{"formula": "wurtzite BeO", "sg": "P63mc", "case": "vacancy on Be's site, charge -2, no free-carrier scattering, 1e20 defects/cm³, 300 K, relaxation-time approximation", "xc": "PBEsol (partly with r2SCAN force constants) + T-matrix and Boltzmann transport", "remark": "the same calculation in r2SCAN missed its lab check on dopants that give free carriers; the defect's scattering is probably a little low; a lower structure may have been missed; this charge state may not be the stable one", "phonon frequency f_50 at 50% of the accumulated κ_ph [THz]": 6.9, "MFP below which phonons contribute 50% of the lattice thermal conductivity [nm]": 72}